compound  space group  case  functional  result
monoclinic Ga2AlBAs4  #8  -  B3LYP  calculated E_gap 1.82 eV
tetragonal HfRuMoN3  #107  at 16 GPa  SevenNet-0 (machine-learned potential)  volume per atom 10.3 Å^3/atom